Simulation summary

Calculations on the gas-phase protolysis Co(Me-amd)2 + HI → Co(Me-amd)I + HMe-amd (HMe-amd: N,N'-dimethylacetamidine, Me-amd: N,N'-dimethylacetamidinate) with PW6B95-D3(BJ)//ωB97X-D3(BJ) (remark: the same calculation in ωB97M-V missed its lab check on transition metals' reaction enthalpies) yield a 298 K reaction enthalpy of -56.3 kJ mol⁻¹.